{"formula": "rutile TiO2", "sg": "P42/mnm", "case": "Ni on Ti's site, charge +1, spin 1/2, about C1 symmetry", "xc": "HSE06", "remark": "this charge is never the stable one; the ground state is unsure", "total net spin on nickel atoms [electrons]": -0.03, "total net spin on oxygen atoms [electrons]": 1.07, "total net spin on titanium atoms [electrons]": -0.04}